Computed values

Q: What does HSE06 give for tetragonal B2H2O4Zr [P-4m2]?
A: The computed Eg^dir is 5.63 eV.